PBEsol on r2SCAN geometries run on Si [Fd-3m], recoiling Si atom, bonded to 4 Si, 144-atom cell at 0 K, kicked about 3° off [111], 3° from pointing at a bonded neighbour, on a line that passes 0.1 Å from the Si atom 2.4 Å ahead, one trajectory after a recoil of 13.1 eV (remark: not checked against measurements) finished: trajectory's peak potential energy above that of the defect-free crystal = 9.12 eV
r2SCAN molecular dynamics run on Si3N4, recoiling N atom, β-Si3N4 structure, off the threefold axes, bonded to 3 Si, 182-atom cell at 0 K, kicked along [-0.28 -0.4 0.68 1], 27° from pointing at a bonded neighbour, on a line that passes 0.5 Å from the N atom 2.8 Å ahead, one trajectory after a recoil of 27.1 eV finished: PE at 26.26 fs, referenced to the perfect lattice = 15.61 eV, PE at 39.96 fs, referenced to the perfect lattice = 19.67 eV, PE at 58.09 fs, referenced to the perfect lattice = 18.98 eV, PE at 88.11 fs, referenced to the perfect lattice = 18.47 eV, PE at 130.17 fs, referenced to the perfect lattice = 17.40 eV, PE at 196.84 fs, referenced to the perfect lattice = 15.63 eV
r²SCAN run on hexagonal silicon carbide [#186], recoiling Si atom, 4H polytype, on one of the polytype's inequivalent sites, bonded to 4 C, 192-atom cell at 0 K, kicked about 3° off the line of one of its bonds, towards that neighbour, 3° from pointing at a bonded neighbour, 109° from the c axis, on a line that passes 0.1 Å from the C atom 1.9 Å ahead, one trajectory after a recoil of 22.6 eV (remark: not checked against measurements) finished: trajectory's peak potential energy above that of the defect-free crystal = 18.17 eV
r2SCAN molecular dynamics run on cubic carbon [#227], recoiling C atom, bonded to 4 C, 184-atom cell at 0 K, kicked along [-1 -0.52 -0.09], 43° from pointing at a bonded neighbour, on a line that passes 0.8 Å from the C atom 2.4 Å ahead, one trajectory after a recoil of 39.1 eV finished: PE at 24.57 fs, referenced to the perfect lattice = 33.36 eV, PE at 36.2 fs, referenced to the perfect lattice = 27.68 eV, PE at 54.22 fs, referenced to the perfect lattice = 26.69 eV, PE at 81.01 fs, referenced to the perfect lattice = 26.81 eV, PE at 122.18 fs, referenced to the perfect lattice = 24.77 eV, PE at 180.42 fs, referenced to the perfect lattice = 20.91 eV
HSE06 on r2SCAN geometries run on cubic GeSi [#216], recoiling Si atom, bonded to 4 Ge, 144-atom cell at 0 K, kicked along [-1 1 0.2], 43° from pointing at a bonded neighbour, on a line that passes 0.5 Å from the Si atom 3.9 Å ahead, one trajectory after a recoil of 11.9 eV (remark: not checked against measurements) finished: trajectory's peak potential energy above that of the defect-free crystal = 10.56 eV
r2SCAN molecular dynamics run on AlN [P63mc], recoiling N atom, wurtzite structure, bonded to 4 Al, 192-atom cell at 0 K, kicked about 3° off [0001], 69° from pointing at a bonded neighbour, on a line that passes 0.2 Å from the Al atom 3.1 Å ahead, one trajectory after a recoil of 74 eV finished: PE at 292.02 fs, referenced to the perfect lattice = 32.14 eV, PE at 438.84 fs, referenced to the perfect lattice = 23.71 eV, PE at 657.18 fs, referenced to the perfect lattice = 17.12 eV
r2SCAN molecular dynamics run on MgO [Fm-3m], recoiling Mg atom, bonded to 6 O, 184-atom cell at 0 K, kicked about 3° off [211], 37° from pointing at a bonded neighbour, on a line that passes 1.1 Å from the O atom 3.5 Å ahead, one trajectory after a recoil of 56.3 eV finished: PE at 33.93 fs, referenced to the perfect lattice = 33.15 eV, PE at 51.24 fs, referenced to the perfect lattice = 38.66 eV, PE at 76.84 fs, referenced to the perfect lattice = 39.36 eV, PE at 116.6 fs, referenced to the perfect lattice = 34.75 eV, PE at 171.35 fs, referenced to the perfect lattice = 32.75 eV, PE at 257.59 fs, referenced to the perfect lattice = 23.87 eV
r²SCAN run on aluminium oxide, recoiling O atom, corundum structure, bonded to 4 Al, 190-atom cell at 0 K, kicked along [0.96 -1 0.04 0.74], 29° from pointing at a bonded neighbour, on a line that passes 0.8 Å from the O atom 2.6 Å ahead, one trajectory after a recoil of 46.9 eV (remark: not checked against measurements) finished: trajectory's peak potential energy above that of the defect-free crystal = 34.05 eV
PBEsol on r2SCAN geometries run on hafnium dioxide, recoiling O atom, monoclinic baddeleyite structure, axes a < b < c, β = 99°, bonded to 3 Hf, 192-atom cell at 0 K, kicked along [-1 -0.35 0.36], 68° from pointing at a bonded neighbour, on a line that passes 0.8 Å from the Hf atom 3.5 Å ahead, one trajectory after a recoil of 35.7 eV (remark: not checked against measurements) finished: trajectory's peak potential energy above that of the defect-free crystal = 23.50 eV
r²SCAN run on SiO2, recoiling Si atom, α-quartz structure, bonded to 4 O, 180-atom cell at 0 K, kicked along [-0.76 1 -0.24 0.7], 9° from pointing at a bonded neighbour, on a line that passes 0.2 Å from the O atom 1.6 Å ahead, one trajectory after a recoil of 29.7 eV (remark: not checked against measurements) finished: trajectory's peak potential energy above that of the defect-free crystal = 22.04 eV